Calculated properties

| Compound | Case | Functional | Remark | IR intensity gain per cell, expressed as a single line of equal peak height [km/mol] |
|---|---|---|---|---|
| Mo(110), with half a layer of O in threefold hollows (2×1) | gain peak (mostly the symmetric N-H stretch of weakly hydrogen-bonded NH2 bonded to two Mo) in the infrared difference spectrum (after less before, reacting groups only, field normal to the surface, 20 cm-1 line width) of the step NH3 → NH2* + H* (NH3 dissociates at a bond to H), 1.1 nm² cell | r2SCAN+rVV10 | not checked against measurements; the product may have lower forms | 6.7 |
| AlN(10-10) surface with each top-layer Al capped by one OH and each top-layer N by one H | gain peak (mostly the Si-O stretch of O bonded to Al and Si) in the infrared difference spectrum (after less before, reacting groups only, field normal to the surface, 20 cm-1 line width) of the step O-H* + SiMe3(NMe2) → O-SiMe3* + HNMe2, in-plane cell area of 0.9 nm² | r2SCAN+rVV10 | not checked against measurements; the product may have lower forms | 240 |
| bare (0001) surface of α-Al2O3 | gain peak (mostly the rock of CH3 bonded to N; the highest in wavenumber of 4 such) in the infrared difference spectrum (after less before, reacting groups only, field normal to the surface, 20 cm-1 line width) of the step SiMe2(NMe2)2 → SiMe2(NMe2)* + NMe2*, in-plane cell area of 1.4 nm² | r2SCAN+rVV10 | not checked against measurements; other bonds also changed, which the equation doesn't show; the product may have lower forms | 27 |
| α-cristobalite SiO2(101) with a single-silanol density of 4.9 nm⁻² | gain peak (mostly the antisymmetric N-C stretch of CH3 bonded to N) in the infrared difference spectrum (after less before, reacting groups only, field normal to the surface, 20 cm-1 line width) of the step La-O-H* + Hf(NMe2)4 → La-O-Hf(NMe2)3* + HNMe2 (earlier: LaCp3 binds at O-H and loses Cp as CpH, then H2O replaces the grafted group's Cp with OH, releasing CpH (twice)), in-plane cell area of 1.6 nm² | r2SCAN+rVV10 | not checked against measurements; other bonds also changed, which the equation doesn't show; the product may have lower forms | 30 |
| clean Si(001)-2×1 | gain peak (mostly the umbrella of CH3 bonded to Si) in the infrared difference spectrum (after less before, reacting groups only, field normal to the surface, 20 cm-1 line width) of the step SiH3CH3(g) → SiH2CH3* + H* (at neighbouring atoms of two dimers in one row (bare Si and bare Ge)), 2.4 nm² cell | r2SCAN+rVV10 | not checked against measurements; the product may have lower forms | 2.1 |